Calculated properties

optPBE-vdW predicts that a substitutional zirconium impurity at the copper site (Zr_Cu) in CCuNS (P63mc, No. 186) (1 out of 8) has a net spin magnetisation per cell of 3.001 μB and a maximum spin magnetic moment on a single atom of 1.211 μB.
r2SCAN gives the (001) surface of SmOF (Pnma) (6.8 Å film) (remark: doubtful: the cell isn't fully relaxed) a theoretical band gap Eg of 1.02 eV.
PBEsol predicts that CuGe2Mn5 (Amm2, No. 38) has a density of states within about 0.4 eV of the Fermi energy of 0.949 states/eV per atom, a near-EF spin polarization of 27.03 %, a maximum spin magnetic moment on a single atom of 1.929 μB and an E_mix (ref. Mn3Ge and Cu3Ge, both P63/mmc) of 45.73 meV atom⁻¹.
vdW-DF-cx gives B6Nb7S (P-1, No. 2) (far configuration) a density of states within about 0.4 eV of the Fermi energy of 0.384 states/eV per atom.
HISS predicts that a substitutional manganese impurity at the titanium site (Mn_Ti) in Al2Nb2Ti (P4/mbm, No. 127) (1 out of 6) (remark: doubtful) has a net spin magnetisation per cell of 2.505 μB.
GAM predicts that Ta substituting for Ca in CaPtGe (P213) (1 in 8) (remark: doubtful: it includes the strain energy of another functional's geometry) has a substitution energy E_sub of 2.61 eV.
PET-OMat-S (machine-learned potential) predicts that La6In2CN (Fm-3m) has a bulk modulus of 59 GPa.
rVV10 predicts that ordered HfS1.25Te0.75 (Pm, No. 6) has an a of 6.541 Å, a unit-cell parameter b of 3.793 Å and a length of lattice vector c of 12.76 Å.
r2SCAN+SOC predicts that Cd substituting for Au in Y4AuCu2Zn (R-3m) (1 in 4) (remark: doubtful: it includes the strain energy of another functional's geometry) has a substitution energy E_sub of 1.37 eV.
PBEsol predicts that Al4Co2NiRh (R-3m, No. 166) has a density of states within about 0.2 eV of the Fermi energy of 0.495 states/eV per atom, a near-EF spin polarization of 14.37 % and a maximum spin magnetic moment on a single atom of 0.441 μB.
PET-OMat-S (machine-learned potential) predicts that a substitutional zinc impurity at the palladium site (Zn_Pd) (site 2 of 4) in Bi2Pd9Pt (P4/mmm, No. 123) (1 out of 18) has a substitution energy E_sub of -0.26 eV.
PBEsol gives ordered PbS0.6Se0.4 (C2/m, No. 12) an isotropic shear modulus μ (Hill approximation) of 31.56 GPa, an E_Hill of 79.97 GPa, a Hill-averaged Poisson ratio of 0.267, a speed of sound (longitudinal, polycrystalline) of 3.521 km/s and a speed of sound (shear waves, polycrystal) of 1.986 km/s.
HSE06 predicts that Ca2Ga4SiZn3 (P-4m2, No. 115) has a density of states within about 0.4 eV of the Fermi energy of 0.201 states/eV per atom.
r2SCAN gives a (110) slab of FeGaHf4 (P4/mcc, No. 124) (slab thickness = 9.0 Å) an E_surf of 1.75 J/m².
LAK predicts that AlPd3 (Pm-3m, No. 221) has a density of states within about 0.4 eV of the Fermi energy of 0.663 states/eV per atom.
OFR2 gives ordered Mg0.5Cd0.25Hg0.25Se (Cm, No. 8) a hole effective mass (harmonic mean over directions) of 0.325 m_e.
PBEsol predicts that Ga3Ge2IrMg3 (P-62m, No. 189) has a lowest ω_opt(Γ) (< 0 if imaginary) of 90.97 cm-1.
PBEsol+DMFT gives a neutral Se-on-Co antisite in Na2CoSe2 (Ibam) (30-atom cell) (remark: not the ground state) a largest persistent d-electron local moment in the paramagnet of 1.758 μB and a highest instantaneous on-site magnetic moment of the d electrons of 2.035 μB.
r2SCAN gives Ir2MgSn2 (P2/c, No. 13) a density of states within about 0.4 eV of the Fermi energy of 0.377 states/eV per atom.
MS-B86bl gives a (010) slab of BiMoTi4 (C2/m, No. 12) (slab thickness = 6.8 Å) a density of states within about 0.2 eV of the Fermi energy of 1.168 states/eV per atom.
r2SCAN gives a (0001) slab of MnN3Sr3 (P63/m, No. 176) (slab thickness = 10.4 Å) (remark: doubtful) an E_surf of 0.67 J/m².
r2SCAN+D3(BJ) gives SnZrBr6 (C2/m) (remark: doubtful) a hole effective mass (harmonic mean over directions) of 0.434 m_e.
r2SCAN gives a substitutional tin impurity at the bismuth site (Sn_Bi) in Bi2MnO8Pd3 (P-1, No. 2) (1 out of 4) a density of states within about 0.4 eV of the Fermi energy of 0.148 states/eV per atom, a near-EF spin polarization of 11.36 %, a net spin magnetisation per cell of 5.768 μB and a maximum spin magnetic moment on a single atom of 2.653 μB.
r2SCAN predicts that a (100) slab of AgBHg2Se4 (I-4, No. 82) (slab thickness = 11.5 Å) has an E_surf of 0.41 J/m².